DFT results

amorphous form of InGaZnO4, O atom (bonded to 1 In, 1 Ga and 2 Zn; 3.47 Å from the defect) at interstitial H (charge -1; as a hydroxyl; nearest metals Zn at 2.5 Å, Zn at 2.6 Å, In at 2.6 Å, In at 2.8 Å and Ga at 2.9 Å) / HSE06 on r²SCAN geometries (remark: such values missed their lab check; a learned potential made the glass; metals trap two of the electrons, and in HSE06 such forms are almost never as stable as charge +1; includes a lasting rearrangement of the glass) / quadrupole coupling C_Q of ¹⁷O: -2.69 MHz